Simulation summary

Compound & Symmetry & Case & Functional & Remark & Result \\
\hline
luzonite Ga3AlAs4 & P-43m & Re on Ga's site, an ordered alloy & G0W0@r2SCAN + r2SCAN relaxation energies & spin-orbit coupling matters here, and is left out; less sure for a partly filled d or f shell; a charge may not be stable; not converged with the cell's size; not checked against measurements & acceptor ionization energy (0/−) 1.76 eV \\
cubic scandia & - & interstitial cobalt & r2SCAN with HSE06 band edges & a lower state may be missing; less sure for a partly filled d or f shell; a charge may not be stable; an unsure finite-size correction; the carriers may be the host's own; the host's gap may be too narrow & transition level (4+/3+) above E_v 0.04 eV; transition level (4+/3+) below E_c 5.65 eV \\
Nb on Mo's site beside O on Se's site in free-standing monolayer 2H-MoSe2 & - & - & r2SCAN+rVV10 & such values missed their lab check & donor level (+/0) above E_v -0.30 eV; donor ionization energy (+/0) 1.87 eV; (+1/0) charge transition level relative to the vacuum level -5.88 eV; acceptor ionization energy (0/−) 0.52 eV; acceptor level (0/−) below E_c 1.05 eV; (0/-1) charge transition level relative to the vacuum level -5.06 eV \\
diamond-cubic germanium & Fd-3m, no. 227 & complex of a substitutional boron dopant and a substitutional nitrogen dopant, total spin moment of 2 μB in the -2 charge state and 1 μB in the -3 charge state & HSE06 hybrid DFT & one charge is never the lowest (negative U); the spin is unsure; it has rearranged away from the named sites; the pair isn't bound at some charges & triple acceptor level (2−/3−) above E_v 0.65 eV; triple acceptor level (2−/3−) below E_c 0.15 eV \\
low quartz (silica) & - & complex of carbon replacing silicon and germanium replacing silicon, total spin moment of 1 μB in the -1 charge state and 0 μB in the -2 charge state & HSE06 hybrid DFT & one charge is never the lowest (negative U); the same atoms are lower as another defect & double acceptor level (−/2−) above E_v 6.32 eV; double acceptor level (−/2−) below E_c 1.50 eV \\
ordered Hf0.5Zr0.5O2 & Pc, no. 7 & complex of carbon replacing oxygen and magnesium replacing hafnium, atomically ordered alloy, global-minimum geometry for each charge state q & r2SCAN meta-GGA & not checked against measurements & transition level (2+/−) above E_v 2.79 eV; pressure coefficient of the (+2/-1) transition level relative to the valence band maximum 3 meV/GPa; pressure derivative of the (+2/-1) level depth below the conduction-band minimum 10 meV/GPa \\
rhombohedral LaAlO3 & R-3c & Hf on Al's site next to a vacancy of O, in its lowest form at each charge & DD-r2SCAN & not checked against measurements & donor level (+/0) above E_v 5.51 eV \\
zinc blende boron phosphide & F-43m, no. 216 & erbium replacing boron & r2SCAN with HSE06 band edges & not converged with the cell's size; 4f levels left out & donor level (+/0) above E_v 0.41 eV; donor ionization energy (+/0) 1.55 eV \\
BN & F-43m & Au on B's site & r2SCAN with HSE06 band edges & spin-orbit coupling matters here, and is left out; less sure for a partly filled d or f shell; the host's gap may be too narrow & donor level (+/0) above E_v 1.89 eV; donor ionization energy (+/0) 3.90 eV; acceptor ionization energy (0/−) 2.96 eV; acceptor level (0/−) below E_c 2.83 eV \\
tetragonal ordered In0.5Al0.5P & P-4m2, no. 115 & nitrogen replacing phosphorus & HSE06 hybrid DFT & a charge may not be stable & acceptor ionization energy (0/−) 2.23 eV; acceptor level (0/−) below E_c 0.04 eV \\
theta-Al2O3 & C2/m & Hf on Al's site next to a vacancy of O, in its lowest form at each charge & r2SCAN meta-GGA & not checked against measurements & acceptor ionization energy (0/−) 4.88 eV; pressure coefficient of the (0/-1) transition level relative to the valence band maximum 11 meV/GPa; pressure derivative of the (0/-1) level depth below the conduction-band minimum 34 meV/GPa \\
Aurivillius-phase strontium bismuth tantalate & Cmc21, no. 36 & iron replacing tantalum & HSE06 hybrid DFT & may be too deep; less sure for a partly filled d or f shell; the host's gap is unsure; this method missed its lab check & transition level (2+/−) above E_v 0.96 eV; transition level (2+/−) below E_c 2.80 eV; double acceptor level (−/2−) above E_v 0.97 eV; double acceptor level (−/2−) below E_c 2.79 eV; triple acceptor level (2−/3−) above E_v 3.30 eV; triple acceptor level (2−/3−) below E_c 0.45 eV \\